Simulation summary

tetragonal ZrFeNiSi2 in I-4m2, neutral Ni_Zr defect, supercell size: 25 atoms; rev-vdW-DF2; density of states within about 0.4 eV of the Fermi level: 0.641 states/eV per atom
orthorhombic RbNa2SbO4 in I222; r2SCAN meta-GGA; mean electron mass: 0.46 electron masses
orthorhombic SnSTe in Imma, (1 1 0) slab, 11.1 Å thick; SCAN+rVV10; calculated band gap: 0.29 eV
V6IrAu in Pm-3, neutral Ir-on-Au antisite, 32-atom cell, from the pure elements; r2SCAN meta-GGA; defect formation energy: -2.05 eV